Simulation summary

Task: estimate the r2SCAN result for gallium at the cobalt position (site 1 of 3) in triclinic Ru2RhCo3Al6 (space group P1, #1) (1 out of 9) (remark: doubtful).
Answer: degree of spin polarisation around E_F 5.59 %, total magnetization of the cell 1.495 Bohr magnetons and maximum site-projected spin moment 0.900 Bohr magnetons

Q: What does PBEsol give for tetragonal Sc3Ru2Cu (space group P4/mmm, #123)?
A: The volume per atom is 16.1 A^3/atom.

Q: What does r2SCAN give for germanium at the ruthenium position in rhombohedral Ba2LaRuO6 (space group R-3, #148) (1 out of 4) (remark: not the ground state)?
A: The substitution energy is -0.50 eV.

Q: What does PBEsol give for a (010) film of CaPtGa2 (about 10 Å thick, with Ba for the outermost Ca)?
A: The ⟨d_NN⟩ is 2.687 Å, the vertical distance between the top and bottom atoms is 9.513 Å and the nearest-neighbour distance from a substitution site to the rest of the slab is 3.266 Å.

Task: estimate the HSE06 result for tetragonal MnNiP (space group P4/nmm, #129).
Answer: computed electronic band gap 0.00 eV

Q: What does PBEsol give for the (010) face of monoclinic B4P2AsSb (space group Cm, #8) (5.0 Å thick film)?
A: The computed electronic band gap is 0.00 eV.

Q: What does r2SCAN give for the (100) face of orthorhombic RhPt5 (space group Cmmm, #65) (3.9 Å thick film)?
A: The work function φ is 5.70 eV.

Q: What does PBEsol give for a neutral nitrogen vacancy (site 5 of 5) in rhombohedral Al3B2N5 (space group R3m, #160) (vs. pure elements, 40 atoms/cell)?
A: The formation enthalpy is 5.04 eV.